Al2O3 on SiO2 (both amorphous), Al atom (bonded to 4 O at 1.71 to 1.83 Å; 3.0 Å from the defect's centre; 5.4 Å into the amorphous Al2O3 from the interface) at an O vacancy (charge 0; 5.2 Å into the amorphous Al2O3 from the interface) in a stack by HSE06 (remark: one small model of the interface) -> intrinsic-atomic-orbital (IAO) charge of Al (ground state) 1.34 e
oxygen interstitial (O_i) in a-In-Ga-Zn-O with In:Ga:Zn = 5:1:6 by HSE06 (relaxed in HSE06) (remark: a learned potential made the glass; not checked against measurements, and a related check on crystals missed) -> standard deviation over sites of the transition level (0/-2) 0.14 eV, standard deviation over sites of the transition level (-1/-2) 0.18 eV, standard deviation over sites of the transition level above valence band (0/-2) 0.13 eV, standard deviation over sites of the transition level above valence band (-1/-2) 0.17 eV
amorphous ZrF4, reaction Zr(NMe2)3* + F* + Ga(NMe2)3(g) → Zr(NMe2)4* + GaF(NMe2)2(g) at a top Zr atom (originally bonded to 6 F), 1.39 nm² cell by HSE06-D3(BJ)//r²SCAN+rVV10 (remark: not checked against measurements; a state may be metastable; one site of one small amorphous model) -> reaction energy of the ligand's uptake 1.38 eV
Hf-for-Si substitution at one site 0.6 Å below the Si-terminated hexagonal MoSi2(10-11) surface by BEEF-vdW on rescaled rev-vdW-DF2 geometries (remark: the same calculation in rev-vdW-DF2 missed its lab check on pure metals) -> substitution energy (Hf taken from solid Hf, Si returned to solid Si) -0.20 eV, segregation energy (from the like site 4.5 Å deep, negative if this site is favored) -1.66 eV
NH2 adsorbed on Rh(111) precovered with 2.5 Me-amd per nm², 1.57 nm² cell, Me-amd: N,N'-dimethylacetamidinate by RPBE//rev-vdW-DF2 (remark: the same calculation in rev-vdW-DF2 missed its lab check on clean surfaces; the clean surface's cell may differ in width) -> change in adsorption energy from the clean surface (positive if weaker) 0.24 eV
H/Si(100)-(2×1) (1 ML, one H per dimer atom), surface Si atom (bonded to H and 3 Si, and to Co of the adsorbate; 0.1 Å below the adsorbate-free surface's top heavy atom) beside the adsorbed product of the step Si-H* + CoCp(CO)2 → Si-Co(CO)2* + CpH, coverage 0.85 per nm² by r²SCAN+rVV10 (remark: the product may have lower forms) -> bond length Si-H 1.67 Å, shortest bond length Si-Si 2.36 Å, longest bond length Si-Si 2.38 Å, bond length Si-Co (to the adsorbate) 2.28 Å
Sc_Al in Al3Ta(110) (Al-terminated, top-plane site) by RPBE on rescaled rev-vdW-DF2 geometries (remark: the same calculation in rev-vdW-DF2 missed its lab check on pure metals) -> substitution energy (Sc taken from solid Sc, Al returned to solid Al) 0.36 eV, segregation energy (from the like site 5.3 Å deep, negative if this site is favored) -0.68 eV
(001)-oriented polar orthorhombic Hf0.5Zr0.5O2 (space group Pca2_1) between short-circuited titanium-terminated TiN(111) electrodes, 8 cation planes thick, ordered alloy, rock-salt TiN strained to fit the film, abrupt single-domain model, polarization counted from cubic fluorite, with La in place of all the outermost cations and 1/2 O removed for each outermost cation at its top interface, polarized toward the top interface by LDA on r²SCAN+rVV10 geometries (remark: the same calculation in HSE06 missed its lab check; sensitive to spin) -> electron barrier (interface that the polarization points away from) 0.71 eV, electron barrier (interface that the polarization points toward) 0.80 eV, hole barrier (interface that the polarization points away from) 3.27 eV, hole barrier (interface that the polarization points toward) 3.18 eV